Calculated properties

SnSb<sub>2</sub>Te (R3m) was studied in r2SCAN+rVV10, where its magnetic moment equals 0.00 μB/atom. ordered CdTe<sub>0.25</sub>Se<sub>0.75</sub> (Pmm2) was studied in r2SCAN+rVV10, where its lattice thermal conductivity along a at 300 K by the Boltzmann equation in r2SCAN equals 3.89 W/(m K), its lattice thermal conductivity along b at 300 K by the Boltzmann equation in r2SCAN equals 3.48 W/(m K), its lattice thermal conductivity along c at 300 K by the Boltzmann equation in r2SCAN equals 3.91 W/(m K), its free path beyond which half of the heat is carried at 300 K by the Boltzmann equation in r2SCAN equals 99.0 nm, its mean lattice thermal conductivity with one isotope of each element at 300 K by the Boltzmann equation in r2SCAN equals 3.80 W/(m K) and its share of the heat-carrying phonons' scattering that is by four-phonon collisions at 300 K by the Boltzmann equation in r2SCAN equals 31.0 %. Within r2SCAN+DMFT at 600 K, paramagnetic, CuBeO<sub>2</sub> (P4<sub>2</sub>/mmc) (double counting: following, kelvin: 600) is found to have a paramagnet's largest lasting local moment along one axis by DMFT of 0.84 μB and a largest instantaneous local moment along one axis by DMFT of 0.94 μB. Cu<sub>2</sub>NiO<sub>2</sub> (C2/c) was studied in r2SCAN+U, where its bulk modulus equals 82 GPa. Nb<sub>2</sub>V<sub>3</sub>Si (P6<sub>3</sub>/mmc) was studied in r2SCAN meta-GGA, where its phonon-limited resistivity at 300 K along the best direction in r2SCAN equals 39.52 μΩ cm, its ratio of the highest to the lowest resistivity by direction in r2SCAN equals 1.96, its phonon-limited resistivity at 77 K by Ziman's formula in r2SCAN equals 7.69 μΩ cm, its rise of the phonon-limited resistivity with temperature at 300 K in r2SCAN equals 0.375 % per K, its Drude lifetime of the electrons at 300 K in r2SCAN equals 6.5 fs and its plasma energy in r2SCAN equals 3.58 eV. Within r2SCAN meta-GGA, LiAlSi<sub>3</sub>C<sub>4</sub> (Pmn2<sub>1</sub>) is found to have an electronic permittivity by r2SCAN of 6.86. LaRhC<sub>2</sub> (P4<sub>1</sub>) was studied in r2SCAN+rVV10, where its shear modulus equals 59 GPa and its Young's modulus equals 157 GPa. Y<sub>2</sub>Ta<sub>3</sub>Ge<sub>4</sub> (P2<sub>1</sub>/c) was studied in r2SCAN meta-GGA, where its formation energy equals -0.71 eV/atom. LaCoTeO6 (P6322) was studied in r2SCAN, quasi-harmonic to first order, where its mean linear thermal expansion at 300 K by r2SCAN equals 4.1 10⁻⁶/K, its mean linear thermal expansion from 300 to 1000 K by r2SCAN equals 5.3 10⁻⁶/K, its mean Grüneisen parameter at 300 K by r2SCAN equals 0.79 and its thermal pressure coefficient at 300 K by r2SCAN equals 1.83 MPa/K. Within r2SCAN meta-GGA, Be<sub>3</sub>SiO<sub>5</sub> (P-1) is found to have a formation energy of -2.95 eV/atom. ZnI<sub>3</sub> (C2) was studied in r2SCANh, where its static dielectric constant equals 6.9. the (1 1 2) Sn<sub>4</sub>S<sub>5</sub> surface (I4/m) was studied in r2SCAN+rVV10, where its surface energy equals 0.34 J/m2.